Simulation summary

PET-OMat-S (machine-learned potential) gives Zr2Ta3Cr (space group R-3m) a bulk modulus B of 145 GPa.
GGA-PBEsol predicts that Au1 H2 Li1 (space group #166) has a C33 of 117.4 GPa, a C44 of 26.03 GPa, a Poisson's ratio (Hill) of 0.269, a longitudinal sound velocity v_l (polycrystalline) of 3.202 km/s, a shear sound speed (polycrystalline) of 1.800 km/s and a Debye temperature derived from elastic moduli of 276.2 K.
HSE06+BSE gives F6 Pb1 Sr1 (space group #148) (with the lattice vectors of BaPbF6) a binding energy of the first direct exciton of 2.361 eV, an optical gap (lowest bright exciton) of 3.057 eV and an index of refraction n at a wavelength of 589 nm accounting for electron-hole attraction of 1.718.
PET-OMat-S (machine-learned potential) gives VIr4Co3 (space group I4/mmm) an enthalpy of formation of -0.18 eV/atom.
LDA predicts that C6H7NO3 (space group #11) has an effective mass of electrons of 2.80 m_0.
r²SCAN gives Al5 Cr2 V2 (space group #71) (+1% biaxial strain parallel to (001)) a density of electronic states g(E) within roughly 0.2 eV on either side of the Fermi level of 0.577 states/eV per atom, a spin polarization ratio near the Fermi energy of -40.47 %, a maximum local spin moment of 3.250 μB, a ΔE vs. the undeformed cell of 6.680 meV/atom and a ⟨σ_∥⟩ (tension positive) of 1.929 GPa.
HSE06+BSE gives Ag1 Ba1 O4 P1 (space group #112) a binding energy of the first direct exciton of 1.442 eV, an optical gap (lowest bright exciton) of 2.819 eV, a power reflection coefficient at 589 nm of 6.931 % and an index of refraction n for 589 nm light of 1.715.
vdW-DF3-opt2 predicts that Au1 F6 I1 (space group #71) (remark: doubtful) has an effective mass of electrons of 0.55 m_0.
r²SCAN-L gives C2H16Ga9N (space group #4) (remark: doubtful) a harmonic mean of the directional hole effective masses of 1.534 m_0.
PET-OMat-S (machine-learned potential) gives CsLiWO4 (space group I-4) a volume of 23.1 Å3/atom.
HSE06 predicts that V2GaC MAX phase (-1.2% biaxial strain parallel to (10-10)) has a density of electronic states g(E) within roughly 0.2 eV on either side of the Fermi level of 0.414 states/eV per atom, a ΔE vs. the undeformed cell of 4.586 meV/atom and a ⟨σ_∥⟩ (tension positive) of -5.407 GPa.
r²SCAN predicts that Co2 Cu1 Ni1 O4 (space group #10) (remark: doubtful: two programs disagree under PBEsol) has a k at 589 nm of 1.890 and a k at 193 nm of 1.475.
HSE06 gives YAl2BP4 (space group Imm2) (remark: doubtful: it includes the strain energy of another functional's geometry) an enthalpy of formation of -0.23 eV/atom.
LDA gives RhGa2 (space group Fm-3m) (on the lattice of RhSn2) a bulk modulus B of 23 GPa.
r²SCAN gives Nb6Al2C (space group I4/mmm) a density of electronic states g(E) within roughly 0.2 eV on either side of the Fermi level of 0.689 states/eV per atom.
GGA-PBEsol gives Al5 Co6 Ti1 (space group #65) a density of electronic states g(E) within roughly 0.4 eV on either side of the Fermi level of 0.606 states/eV per atom, a Hill shear modulus of 97.49 GPa, an E_Hill of 250.8 GPa, a Poisson's ratio (Hill) of 0.286, a longitudinal sound velocity v_l (polycrystalline) of 7.094 km/s and a shear sound speed (polycrystalline) of 3.882 km/s.